First-principles data

[DFT (PBEsol)] CrSbS3, ultrathin sheet, +2.4% biaxial strain in its plane (remark: doubtful): E_vac − EF = 4.99 eV
[DFT (LDA)] Ti2Sn2MoSe10, ultrathin sheet: E_vac − EF = 5.75 eV
[DFT (r2SCAN)] TaMoS4, ultrathin sheet, +3% biaxial strain in its plane: E_vac − EF = 6.17 eV
[DFT (r2SCAN)] MoReS4, ultrathin sheet, +6% biaxial strain in its plane: E_vac − EF = 4.73 eV
[DFT (LDA)] HfSnS2Se2, ultrathin sheet (remark: doubtful): E_vac − EF = 6.30 eV
[DFT (LDA)] WNbTe4, ultrathin sheet, +2% biaxial strain in its plane: E_vac − EF = 5.10 eV
[DFT (PBE)] NbWS2Se2, ultrathin sheet, -0.5% uniaxial strain along a shortest lattice vector (remark: doubtful): E_vac − EF = 5.34 eV
[DFT (PBE)] NbWSe3S, ultrathin sheet: E_vac − EF = 5.47 eV